Simulation summary

formula & symmetry & case & theory & mean density of states in a window of roughly ±0.2 eV centred on E_F [states/eV per atom] \\
\hline
Ge2SiC & P-4m2 & +2% biaxial (100) strain at constant perpendicular cell length & PBEsol+D3(BJ) & 0.069 \\
LaNiZn2 & Cmmm & - & PBEsol & 0.657 \\